First-principles data

EAM (force field) gives W3Pb (space group Pm-3n) (+0.5% biaxial strain in the (111) plane) a mean atomic volume of 19.1 A^3/atom.

DFT (LDA) predicts that r-BS has a mean atomic volume of 13.0 A^3/atom.